LiMn$_{2}$Te$_{4}$ in #227, spins ferromagnetic | r2SCAN (remark: doubtful: the average over energy may be far from the value at the Fermi level itself, and can even change the other way) | spin polarisation of the electronic states near the Fermi level: 87.30 %
VSSe in #156 | PBE+D3(BJ) | spin polarisation of the electronic states near the Fermi level: 0.23 %
PbSrRu2O6 in Fm-3m, at 3 GPa | PBEsol | spin polarisation of the electronic states near the Fermi level: 14.78 %
kappa-Fe3AlC in Pm-3m, -0.75% biaxial strain in the (110) plane | PBEsol | spin polarisation of the electronic states near the Fermi level: -39.67 % | energy difference ΔE with respect to the unstrained lattice: 1.614 meV per atom
ordered CrP$_{0.5}$As$_{0.5}$ in #31, +2% uniaxial strain along [010] | PBE | spin polarisation of the electronic states near the Fermi level: 36.71 % | max. atomic spin moment m$_{s}$: 0.964 μB | uniaxial stress (+ tensile, − compressive): 3.325 GPa
Ru$_{3}$HgC in #221, -2% uniaxial strain along [110] | r2SCAN (remark: doubtful) | spin polarisation of the electronic states near the Fermi level: -10.87 % | max. atomic spin moment m$_{s}$: 0.756 μB
CrTi$_{6}$C$_{4}$Ge in #187 | PBE | spin polarisation of the electronic states near the Fermi level: 4.38 %
Nd$_{2}$O$_{2}$Se in #164, -1% biaxial strain in the (0001) plane | PBE | spin polarisation of the electronic states near the Fermi level: 100 % | max. atomic spin moment m$_{s}$: 2.865 μB | mean biaxial stress (tension positive): -1.803 GPa